Simulation summary

Calculations on the 119Sn Mössbauer parameters of PdAuSn$_{4}$ [P2$_{1}$/c] with r2SCAN meta-GGA yield an average Mössbauer isomer shift (IS) referenced to CaSnO$_{3}$ or SnO$_{2}$ of 2.37 mm/s. With r2SCAN meta-GGA, we obtain for the 119Sn Mössbauer parameters of ScZr$_{4}$Ni$_{5}$Sn$_{5}$ [R3m] an average Mössbauer isomer shift (IS) referenced to CaSnO$_{3}$ or SnO$_{2}$ of 1.54 mm/s. With r2SCAN meta-GGA, we obtain for the 119Sn Mössbauer spectrum of Ca2La3Sn4 [P21/c] an average Mössbauer isomer shift (IS) referenced to CaSnO$_{3}$ or SnO$_{2}$ of 1.95 mm/s. Calculations on the 119Sn Mössbauer parameters of Sr$_{3}$Ag$_{2}$Sn$_{3}$ [Cmcm] with r2SCAN meta-GGA yield an average Mössbauer isomer shift (IS) referenced to CaSnO$_{3}$ or SnO$_{2}$ of 1.98 mm/s. With r2SCAN meta-GGA, we obtain for the 119Sn Mössbauer parameters of MgCoSn$_{2}$V$_{3}$(PO$_{4}$)$_{6}$ [P1] an average Mössbauer isomer shift (IS) referenced to CaSnO$_{3}$ or SnO$_{2}$ of 3.93 mm/s. Calculations on the 119Sn Mössbauer spectrum of BaCuSn3 [I4mm] with r2SCAN meta-GGA yield an average Mössbauer isomer shift (IS) referenced to CaSnO$_{3}$ or SnO$_{2}$ of 2.26 mm/s. With r2SCAN meta-GGA, we obtain for the 119Sn Mössbauer parameters of YNb$_{6}$Sn$_{6}$ [P6/mmm] an average Mössbauer isomer shift (IS) referenced to CaSnO$_{3}$ or SnO$_{2}$ of 1.80 mm/s. With r2SCAN meta-GGA, we obtain for the 119Sn Mössbauer spectrum of YSn3 [I4/mmm] an average Mössbauer isomer shift (IS) referenced to CaSnO$_{3}$ or SnO$_{2}$ of 2.47 mm/s.